When Ba4N2HCl (R-3m, #166) is calculated with PET-MAD-S 1.6 (machine-learned potential), the volume is 25.9 Å³/atom.
When Sn2Zn3O5 (R3m) is calculated with r2SCAN meta-GGA, the volume is 14.3 Å³/atom.